Computed values

crystal & space group & method & remark & E$_{form}$ [eV atom⁻¹] \\
\hline
La$_{2}$CuGa & Pmm2, orthorhombic & rev-vdW-DF2 & doubtful: it includes the strain energy of another functional's geometry & -0.31 \\
SrScPt$_{2}$Ga$_{2}$ & P$\bar{3}$m1, trigonal & SCAN+rVV10 & - & -1.17 \\
Ga$_{7}$Sn$_{3}$ & C2/m, monoclinic & BEEF-vdW & - & 0.04 \\
BaAu$_{2}$B$_{2}$ & I4/mmm, tetragonal & DFT-HSE06 & doubtful: it includes the strain energy of another functional's geometry & 0.35 \\
KHI$_{2}$ & C2/c, monoclinic & DFT-PBEsol & - & -0.87 \\
Ga3AlAs2Sb2 & P3m1 & PET-OMat-S (machine-learned potential) & - & -0.24 \\
Cs2KAl3Bi3H3 & R3 & DFT-PBEsol & - & -0.27 \\
Hf$_{2}$Pd & I4/mcm, tetragonal & DFT-HSE06 & doubtful: it includes the strain energy of another functional's geometry & -0.48 \\